Calculated properties

1. rhombohedral In2Ga5As7 in R3m, #160, -1% equibiaxial strain in (0001): GFN1-xTB (tight binding) volume per atom 24 Å³/atom
2. monoclinic RbKHo2S4 in C2/m, #12: PET-OMat-S (machine-learned potential) lowest zone-center optical phonon frequency (negative if imaginary) 69.57 cm^-1